Simulation summary

## fully NH-covered TiN(111), with NH on the N sites that continue the bulk lattice, O atom (in C9H21O3Ti; bonded to C and Ti; accepting an H bond from N; one of 3 alike) of the adsorbed product of the step N-H* + Ti(OiPr)4 → N-Ti(OiPr)3* + iPrOH, coverage 1.08 × 10¹⁴ cm⁻²
PBEsol ΔSCF on r2SCAN+rVV10 geometries results
remark: not checked against measurements; an idealized termination; the product may have lower forms; the hole is probably overscreened in this small cell
core-level O 1s binding-energy shift (relative to O bonded to C and Ti in gaseous Ti(OiPr)4, after adding the adsorbate-free surface's work function): -1.79 eV